Computed values

sapphire (aluminium oxide), Hf_Al–H_i, most stable geometry for each charge state | DD-r2SCAN (remark: the supercell may bias an open shell's anisotropy; not checked against measurements) | dΔE_f/dε for (001) in-plane biaxial strain (positive in tension), q = -1, ε_F = 0 at the VBM: -625 meV/% | rate of change of the formation energy with uniaxial-stress tensile strain along [100], q = -1, Fermi energy at the valence band edge, lowest value over orientations: -242 meV/% | strain coefficient of the formation energy (tension positive) for uniaxial loading along [100] with free lateral relaxation, most positive over orientations, charge -1, Fermi level at E_V: -206 meV/%
β-Ga2O3 (C2/m), Be on Ga's site next to Li on Ga's site, in its lowest form at each charge | HSE06 (remark: the supercell may bias an open shell's anisotropy; not checked against measurements) | dΔE_f/dε for (001) in-plane biaxial strain (positive in tension), q = -2, ε_F = 0 at the VBM: 4 meV/% | first derivative of the defect formation energy with respect to tensile strain, [100] uniaxial stress, q = -2, Fermi level pinned at the top of the valence band: -20 meV/%
α-quartz SiO2 (P3221), B on Si's site next to interstitial Na, in its lowest form at each charge | DD-r2SCAN (remark: the supercell may bias an open shell's anisotropy; not checked against measurements) | dΔE_f/dε for (001) in-plane biaxial strain (positive in tension), q = +1, ε_F = 0 at the VBM: -56 meV/% | rate of change of the formation energy with uniaxial-stress tensile strain along [100], q = +1, Fermi energy at the valence band edge, lowest value over orientations: -85 meV/% | strain coefficient of the formation energy (tension positive) for uniaxial loading along [100] with free lateral relaxation, most positive over orientations, charge +1, Fermi level at E_V: 38 meV/%